Computed values

Q: What does PBE0-D3(BJ)/SMD//B3LYP-D4 give for HO$_{2}$⁻ oxidation of the silicon–hydrogen bond of SiH$_{2}$(OH)-H in aqueous medium (3 additional explicit water molecules, 1 M etchant, stepwise oxidation) (remark: this method missed its lab check; the change with temperature is unreliable)?
A: The log10 of the Eyring rate per bond in s⁻¹ (80 °C, 1 mol/L of etchant) is 5.0.

Q: What does RPBE give for zirconium grain-boundary diffusion along the CSL Σ5 (210)[001] symmetric tilt boundary in face-centred cubic aluminum (remark: the same calculation in r2SCAN missed its lab check; may depend on the cell's width)?
A: The migration barrier of the Zr interstitial or interstitialcy (along [1-20]) is 1.30 eV.

Task: estimate the r²SCAN result for an In atom (bonded to 5 O; 3.29 Å from the defect) at an O vacancy (charge +2; the missing O was bonded to 1 In and 1 Ga; nearest metals In at 2.3 Å, Zn at 2.9 Å, Ga at 3.1 Å, In at 3.2 Å and In at 3.3 Å) in amorphous InGaZnO$_{4}$ generated with a cooling rate of 3 K/ps (remark: not checked against measurements; a learned potential made the glass; includes a lasting rearrangement of the glass; without the cell's charged background, about 0.2 eV higher per unit of positive charge; with the core hole its sign may differ).
Answer: initial-state In 1s binding-energy shift (relative to its element's mean in the defect-free film) 0.34 eV and initial-state In 1s binding-energy shift (relative to the same atom without the defect) 0.30 eV

Q: What does LAK ΔSCF on r2SCAN geometries give for a Zn atom (with a share of the trapped electrons; neighbours O at 1.88 and 1.99 Å; nearest metal Zn at 2.40 Å; 1.77 Å from the defect) at an O vacancy holding one H (charge -1; as H on metal; the missing O was bonded to 1 Ga and 3 Zn; nearest metals Zn at 1.8 Å, Zn at 1.9 Å, Zn at 1.9 Å, Ga at 2.3 Å and Zn at 3.2 Å) in amorphous Ga-Zn oxide (Ga:Zn = 1:2) (remark: not checked against measurements; a learned potential made the glass; metals trap two of the electrons, and in HSE06 such forms are almost never as stable as charge +1; without the cell's charged background, about 0.2 eV higher per unit of positive charge)?
A: The core-level Zn 2p binding-energy shift (relative to its element's mean in the defect-free film) is -0.07 eV.